crystal; method; remark; decadic logarithm of the forward rate coefficient in s⁻¹ at 200 °C; decadic logarithm of the forward rate coefficient in s⁻¹ at 300 °C; decadic logarithm of the forward rate coefficient in s⁻¹ at 400 °C; base-10 logarithm of the per-site reverse rate constant in s⁻¹ at 300 °C and unit coverages
CCCCC(ads) → CCC(ads) + C2(ads) on Ru(10-15); harmonic transition-state theory on r²SCAN+rVV10//rev-vdW-DF2; the same calculation in rev-vdW-DF2 missed its lab check on barriers; 5.8; 7.2; 8.1; -1.7